| compound | space group | system | functional | remark | result |
|---|---|---|---|---|---|
| trigonal TaNb2MoCo8 | P3m1 | - | DFT (PBEsol) | - | density of electronic states g(E) within roughly 0.4 eV on either side of the Fermi level 1.492 states/eV per atom; spin polarization near the Fermi level -4.50 %; maximum site-projected spin moment 0.454 Bohr magnetons |
| L12 TiCo3 | Pm-3m | - | r²SCAN+SOC | doubtful | density of electronic states g(E) within roughly 0.4 eV on either side of the Fermi level 0.748 states/eV per atom; maximum site-projected spin moment 1.231 Bohr magnetons; maximum absolute local orbital moment 0.055 Bohr magnetons |
| trigonal Sr2Au3Ga6 | P31m | - | HISS | - | density of electronic states g(E) within roughly 0.4 eV on either side of the Fermi level 0.340 states/eV per atom |
| orthorhombic Sc2IrInO8 | Cmmm | neutral In-on-Sc antisite (In_{Sc}), 24-atom cell | HSE06 hybrid DFT | - | density of electronic states g(E) within roughly 0.4 eV on either side of the Fermi level 0.098 states/eV per atom |
| trigonal sodium hexafluoroiridate(IV) | P-31m | neutral F vacancy (V_{F}), 27-atom cell | DFT (PBEsol) | - | density of electronic states g(E) within roughly 0.4 eV on either side of the Fermi level 0.587 states/eV per atom; spin polarization near the Fermi level -41.51 %; total magnetic moment per cell 2 Bohr magnetons; maximum site-projected spin moment 0.474 Bohr magnetons |
| monoclinic Al4NAs3 | C2 | neutral As vacancy (V_{As}) (site 2 of 2), 48-atom cell | r2SCAN meta-GGA | - | density of electronic states g(E) within roughly 0.4 eV on either side of the Fermi level 0.145 states/eV per atom |
| tetragonal Mg2LaZn4 | I4/mmm | - | r2SCAN meta-GGA | - | density of electronic states g(E) within roughly 0.4 eV on either side of the Fermi level 0.429 states/eV per atom |
| hexagonal SrCaPt8B2 | P6/mmm | - | r2SCAN meta-GGA | - | density of electronic states g(E) within roughly 0.4 eV on either side of the Fermi level 0.462 states/eV per atom |